Calculated properties

Al3InGa2P3As3 (Cm, No. 8)
functional: PBEsol+D3(BJ)
remark: doubtful: it includes the strain energy of another functional's geometry
ΔE_mix vs. R3m AlGaPAs and R3m AlInPAs: -2.402 meV atom⁻¹